Computed values

## bare, unpassivated (10-10) GaN, N atom (in C4H13N2Si; bonded to 2 C and Si, and to Ga of the surface) of reacted SiH(NMe2)3 (split into C4H13N2Si (on Ga and N) and C2H6N (on Ga)), 1.01 nm⁻² coverage
r2SCAN+rVV10 results
remark: other products may be lower
bond length N-C: 1.49 Å
bond length N-Si: 1.89 Å
bond length N-Ga (to the surface): 2.06 Å
height above the adsorbate-free surface's top heavy atom: 1.8 Å